Computed values

Ba3Ag2AuBi3 (P6_3/mmc, #194) by r2SCAN => ΔH_f -0.8 eV/atom